Simulation summary

Ta3Al (001) surface (space group Cmcm, #63), film thickness 4.7 Å; hybrid DFT (HSE06) (remark: doubtful: it includes the strain energy of another functional's geometry); surface energy σ 2.49 J m-2
Ti2Nb3CN4 (space group P-6m2), neutral N vacancy (next to 3 Nb and 3 Ti), 40-atom cell; hybrid DFT (HSE06); electronic density of states near the Fermi level (within about 0.4 eV) 0.272 states/eV per atom